Calculated properties

We ran LAK ΔSCF on r2SCAN geometries on a Ga atom (with a share of the trapped electrons; neighbours O at 1.85, 1.86 and 1.88 Å; nearest metal In at 2.69 Å; 1.16 Å from the defect) at an O vacancy (charge 0; the missing O was bonded to 2 In and 1 Ga; nearest metals Ga at 1.2 Å, In at 1.8 Å, In at 2.6 Å, Ga at 3.3 Å and Zn at 3.6 Å) in low-density non-crystalline InGaZnO4 (mass density 5.53 g/cm³) (remark: not checked against measurements; a learned potential made the glass) and found that its Ga 2p core-level shift (CLS) from the mean Ga binding energy in the pristine film is -0.87 eV.